Simulation summary

| Formula | Space group | Case | Method | Remark | Si-29 contact hyperfine constant [MHz] | Anisotropic ²⁹Si hyperfine constant b (A∥ = a + 2b) [MHz] |
|---|---|---|---|---|---|---|
| 4H-SiC | P63mc | Al on Si's site next to Sc on Si's site, 4H polytype, charge -1, spin 1/2, on the hexagonal site of Si and the quasi-cubic site of Si, about Cs symmetry, nucleus: Si with 4 C at 1.85 to 1.91 Å, 3.36 Å from the atom with the most spin, mean of 2 alike | r²SCAN on HSE06 geometries | the isotropic part lacks core polarization | 1.73 | -0.39 |